Calculated properties

When gaseous RhCp(CO)(OH2) (name: aqua(carbonyl)(cyclopentadienyl)rhodium) is calculated with G0W0@ωB97X-D3(BJ)//ωB97X-D3(BJ) (remark: not checked against measurements), the IE of occupied level 1, numbered from the top with degenerate levels merged is 6.5 eV, the IE of occupied level 2, numbered from the top with degenerate levels merged is 7.5 eV, the IE of occupied level 3, numbered from the top with degenerate levels merged is 8.1 eV, the IE of occupied level 4, numbered from the top with degenerate levels merged is 8.8 eV, the IE of occupied level 5, numbered from the top with degenerate levels merged is 9.4 eV and the IE of occupied level 6, numbered from the top with degenerate levels merged is 9.8 eV.
When the reaction N-H* + AlH3(NMe3) → N-AlH2(NMe3)* + H2 (first ligand exchange) on AlN(10-10), with one NH2 on each top Al and one H on each top N (0.93 nm² cell) is calculated with RPBE//r2SCAN+rVV10 (remark: not checked against measurements), the binding energy of the reactant to the surface (negative if bound) is -0.09 eV and the E(separated products) − E(separated reactants) at the best site found is -0.58 eV.
We ran G0W0@ωB97X-D3(BJ)//ωB97X-D3(BJ) on gaseous La(OH)3 (name: trihydroxolanthanum) (remark: not checked against measurements) and found that its IE of occupied level 1, numbered from the top with degenerate levels merged is 10.3 eV, its IE of occupied level 2, numbered from the top with degenerate levels merged is 10.5 eV, its IE of occupied level 3, numbered from the top with degenerate levels merged is 10.8 eV, its IE of occupied level 4, numbered from the top with degenerate levels merged is 14.4 eV, its IE of occupied level 5, numbered from the top with degenerate levels merged is 15.3 eV and its IE of occupied level 6, numbered from the top with degenerate levels merged is 24.7 eV.
When the Mn-F complex (substitutional Mn and off-center substitutional F on two Al sites) in Al (Fm-3m, No. 225) (108-site supercell) is calculated with PBEsol on rescaled r2SCAN geometries (remark: not checked against measurements; may include binding to the vacancy beside F; may not be converged with the k-mesh; only an order of magnitude, with no vibrational entropy), the log₁₀ K_eq for the pairing reaction X + Y ⇌ XY at 100 °C (dilute limit, concentrations normalized per host atom) is 1.9 and the log₁₀ K_eq for the pairing reaction X + Y ⇌ XY at 400 °C (dilute limit, concentrations normalized per host atom) is 1.5.
We ran PBEsol ΔSCF on r2SCAN+rVV10 geometries on a Co atom (in C11H10Co2O5; bonded to 4 C, and to Pt of the surface) of the adsorbed product of the step CCTBA → CO* + C11H10Co2O5* (CCTBA dissociates at its Co-C bond) on clean Pt(111) surface (coverage 0.94 per nm²) (remark: not checked against measurements; the program warned about the relaxation's electronic state; the product may have lower forms; less sure for a transition metal in a compound) and found that its core-level Co 2p3/2 binding-energy shift (relative to Co bonded to 5 C and Co in gaseous CCTBA, after adding the adsorbate-free surface's work function) is -1.86 eV.
We ran PBEsol ΔSCF on r2SCAN+rVV10 geometries on an O atom (bonded to H and C, and to Ta of the surface) of intact adsorbed MeOH on amorphous Ta2O5 with a surface OH density of 4.7 nm⁻² (coverage 0.79 per nm²) (remark: its lab check passed, but had no case like this; one small patch, and a learned potential made the glass; the surface is metastable, as it has a lower form) and found that its binding energy E_b of the oxygen 1s level with respect to the vacuum level of the surface without adsorbates (calibrated to one measured line) is 538.79 eV and its E_B(O 1s) − E_B(substrate O 1s) is 3.44 eV.
We ran DD-PBE0 on HSE06 geometries on Re on Al's site in α-Al2O3 (R-3c) (charge +1, spin 3/2, about C3 symmetry, nucleus: Al with 6 O at 1.85 to 1.98 Å, 3.53 Å from the atom with the most spin, mean of 3 alike) and found that its N↑ − N↓ in the atom's Voronoi cell is 0.004 electrons.
We ran PW6B95-D3(BJ)//ωB97X-D3(BJ) on the gas-phase protolysis Ni(tmeda)Cl2 + HN(CH3)2 → Ni(N(CH3)2)(tmeda)Cl + HCl (tmeda: tetramethylethylenediamine) (remark: the same calculation in ωB97M-V missed its lab check on transition metals' reaction enthalpies) and found that its heat of reaction ΔH at 298 K is 149.0 kJ mol⁻¹.
When the aqueous cleavage of the Ga-O bond of [Ga(OH)3-OSi(OH)3]⁻ (a cluster model of a silicate of Ga) by HF with H3O⁺ (3 further explicit waters, etchant at 1 mol/L, its parts already together, a path on which the metal first binds the new group) is calculated with PBE0-D3(BJ)/SMD//B3LYP-D4 (remark: this method missed its lab check; the metal has fewer neighbors than in many solids, so may react far more easily than its film; the metal may hold too few waters; ωB97M-V's barriers on metals are below measured ones; forms with a further bridge, which can be much lower, were left out), the free energy of activation ΔG_act (25 °C, max. rise from reactants or any prior minimum) is 24.6 kJ mol⁻¹ and the base-10 logarithm of the per-bond Eyring rate in s⁻¹ at 25 °C and a pre-associated etchant concentration of 1 mol L⁻¹ is 8.5.
We ran hybrid DFT (HSE06) on tetragonal (P42/nmc) ZrO2 with Mg on 6.25% of the cation sites and W on 6.25% of the cation sites (stress-free, one quasi-random Zr28Mg2W2O64 cell) (remark: the same calculation in r2SCAN+rVV10 missed its lab check; the tetragonal cell is distorted, and is tetragonal only on average) and found that its tr(ε^S)/3 (static, relative) is 46.5, its lowest principal clamped static permittivity ε^S is 19.5, its intermediate principal value of the clamped static dielectric tensor is 48.8 and its greatest principal value of the static relative permittivity tensor at zero strain change is 71.3.
When Li diffusing by the vacancy mechanism in Re (P6_3/mmc, No. 194) (on Re's site, paired with a vacancy of Re) is calculated with DFT (r2SCAN), the Bader charge of Li in the lowest-energy configuration is 0.82 e, the magnetic moment of Li in the lowest-energy state is 0 μB, the ΔV_rel (ground state) is -6.8 Å^3 and the closest Li-Re contact in the lowest-energy structure is 2.70 Å.
We ran DFT (r2SCAN) on rutile GeO2 (P42/mnm) containing 2.2×10²¹ cm⁻³ substitutional Sn on Ge sites (6.25% site fraction) (periodic array of neutral dopants, at the undoped r2SCAN lattice, no spin-orbit coupling) (remark: not checked against measurements) and found that its change in VBM energy due to doping, with the host atom cores as reference is -0.023 eV, its retained spectral weight at the valence band maximum (VBM) is 99 %, its fraction of the valence band edge state on tin is 0.0 %, its conduction-band shift ΔE_c relative to the undoped crystal, aligned at the host cores is 0.122 eV, its Bloch character retained by the conduction band edge is 99 % and its Sn contribution to the conduction band minimum is 3.0 %.
When SiH3Cl* → SiH2Cl* + H* on Co/Si-terminated CoSi(100) with 1.9 (EtCp) per nm² already adsorbed (1.56 nm² cell) is calculated with harmonic transition-state theory on RPBE//rev-vdW-DF2 (remark: it may split as it lands), the log10 of the rate constant of the forward reaction in s⁻¹ at 200 °C is 9.6, the log10 of the rate constant of the forward reaction in s⁻¹ at 300 °C is 10.3 and the log10 of the rate constant of the forward reaction in s⁻¹ at 400 °C is 10.8.
We ran DFT (PBEsol) on the band of the O-H stretch of OH bonded to two Zn (one mode per cell) at the reacting site before the step O-H* + TiCl4 → O-TiCl3* + HCl on amorphous InGaZnO4 surface with 6.9 OH groups per nm² (1.2 nm² cell) (remark: not checked against measurements; one small patch, and a learned potential made the glass; rough, from few k-points) and found that its IR intensity per cell summed over both in-plane directions is 98 km/mol.
We ran r2SCAN on r2SCAN+rVV10 geometries on a Ru atom (in a molecule with no bond to the surface; bonded to 10 C) of intact adsorbed Ru(EtCp)2 on Ru(0001) surface with a monolayer of hydrogen adsorbed at fcc hollow sites (coverage 0.99 per nm²) and found that its Bader atomic charge q(Ru) in the electronic ground state is 0.62 e.
We ran DFT (r2SCAN) on an O atom (bonded to 4 Zn; 3.70 Å from the defect) at an O vacancy holding two H (charge +2; as one H on metal and a hydroxyl; the missing O was bonded to 2 Ga and 1 Zn; nearest metals Ga at 1.7 Å, Zn at 2.0 Å, Ga at 2.9 Å, Zn at 3.0 Å and Ga at 3.3 Å) in Ga-Zn-O in the amorphous phase (Ga:Zn at. ratio 1:5) (remark: such values missed their lab check; a learned potential made the glass; the sign means little, as η is near 1) and found that its nuclear quadrupole coupling constant C_Q of ¹⁷O is -3.64 MHz and its asymmetry parameter of the nuclear quadrupole interaction is 0.94.
When an O atom (bonded to 1 In and 3 Zn; 3.67 Å from the defect) at interstitial H (charge +1; as a hydroxyl; nearest metals Zn at 2.2 Å, Zn at 2.3 Å, Zn at 2.5 Å, Zn at 2.8 Å and Zn at 2.9 Å) in In-Zn-O in the amorphous phase (In:Zn at. ratio 1:5) is calculated with LAK on r2SCAN geometries (remark: such values missed their lab check; a learned potential made the glass), the nuclear quadrupole coupling constant C_Q of ¹⁷O is 1.78 MHz.
We ran HSE06 on r2SCAN+rVV10 geometries on a free-standing (112) film of 8 cation layers cut from tetragonal (P42/nmc) ZrO2 (indexed on a 3.6 × 3.6 × 5.2 Å cell, with 1 × (O added as a peroxide) on each face per 37 Å² cell) (remark: not checked against measurements; the bare film is only metastable) and found that its E_ads per O bound as peroxide (vs. bare film + O2, negative if favorable) is -0.229 eV and its IP − IP_bare (each from the bulk valence band edge and averaged over both faces) is 0.38 eV.
When HfH(cyclo[CCHCHCHCH])(NH) adsorbed on Hf/N-terminated HfN(100) is calculated with rev-vdW-DF2, the longest carbon-carbon bond length in the adsorbate is 1.46 Å, the length of the Hf–H bond in the adsorbed state is 1.94 Å and the length of the Hf–N bond in the adsorbed state is 1.99 Å.
When an N atom (bonded to 1 N at 1.36 Å and 3 Ti at 2.03 to 2.04 Å; bonded to the added N; in the electrode's outer plane) at N on O's site (0.7 Å outside the electrode's outer plane) in a stack of O-enriched TiN(001)/monoclinic ZrO2(010)/TiN(001) heterostructure (O excess of 5.5 nm⁻²) is calculated with PBEsol ΔSCF on r2SCAN geometries (remark: atoms' shifts narrowly missed their lab check; one small model of the interface; includes a wider rearrangement of the stack; atoms move off their sites), the N 1s CLS vs. the same atom with the defect absent is 0.93 eV, the initial-state term of ΔE_B(N 1s) relative to the same atom in the defect-free model is 0.62 eV and the final-state contribution to the N 1s core-level shift relative to the same atom without the defect is 0.31 eV.
When a Si atom (in ClH2Si; bonded to 2 H and Cl, and to O of the surface) of reacted SiH2Cl2 (split into ClH2Si (on O) and Cl (on In)) on In2O3(111) (bixbyite, clean surface) (coverage 0.56 per nm²) is calculated with PBEsol ΔSCF on r2SCAN+rVV10 geometries (remark: its lab check passed, but had no case like this; other products may be lower), the binding energy E_b of the silicon 2p3/2 level with respect to the vacuum level of the surface without adsorbates (calibrated to one measured line) is 107.54 eV.
When the CoSi2(001)/Pca2_1-Hf0.5Zr0.5O2(001)/CoSi2(001) junction in short circuit with Si termination of both electrodes (8 cation planes thick, ordered alloy, fluorite-type CoSi2 strained to fit the film, abrupt single-domain model, polarization counted from cubic fluorite, with 1/2 O removed and 1/2 N added for each outermost cation at its top interface, polarized toward the top interface) is calculated with r2SCAN+rVV10 (remark: not checked against measurements; the electrode is strained by up to 5.1%), the mid-film out-of-plane polarization as a fraction of the bulk value is 107 %.
When an O atom (of a hydroxyl; neighbours In at 2.15 Å (which has 5 O), In at 2.20 Å (6 O), In at 2.25 Å (6 O); H at 0.986 Å; 0.99 Å from the defect) at interstitial H (charge +1; as a hydroxyl; nearest metals In at 2.5 Å, In at 2.7 Å, Ga at 2.7 Å, In at 2.7 Å and In at 2.9 Å) in In-Ga-O in the amorphous phase (In:Ga at. ratio 2:1) is calculated with DFT (r2SCAN) (remark: such values missed their lab check; a learned potential made the glass), the nuclear quadrupole coupling constant C_Q of ¹⁷O is -5.14 MHz and the asymmetry parameter of the nuclear quadrupole interaction is 0.31.
We ran r2SCAN+rVV10 on rescaled rev-vdW-DF2 geometries on O out-diffusion at Al-terminated Al3Ti(110) (the most weakly bound atom of an adsorbed layer of 10.0 O atoms/nm² (7 per cell), with the others left on the surface, from its most stable site 2.15 to 5 Å deep to that up to 2.15 Å deep) (remark: not checked against measurements; the layer reconstructs the surface, and other reconstructions may be lower; not the effective barrier, as the route passes a lower minimum that would trap the atom) and found that its E_TS − E_IS without zero-point energy is 0.09 eV.